Calculated properties

Within a mean-field microkinetic model on RPBE//rev-vdW-DF2 (worse than guessing on published processes), thermal ALD of Rh on Rh(111) from Rh(Me-amd)(CO)2, then NH3, then H2 (doses: 10 Pa for 2 s then 100 Pa for 10 s then 100 Pa for 10 s, with 5 s purges, Me-amd: N,N'-dimethylacetamidinate) (remark: this model missed its lab check; the model has no sink for the precursor's carbon, so any that stays limits growth; self-limited growth; growth that counts as self-limited may still rise with the dose) is found to have a net Rh atom uptake per ALD cycle at 200 °C of 6.2 atoms/nm² and a net Rh atom uptake per ALD cycle at 300 °C of 3.5 atoms/nm².